Simulation summary

HSE06 at r²SCAN's lattice predicts that H_i–V_O in cubic yttria (charge state +1, C1 symmetry) (remark: the H fills the vacancy) has an interatomic distance d_H–Y from the defect H, averaged over 3 adjacent Y atoms of 2.380 angstrom.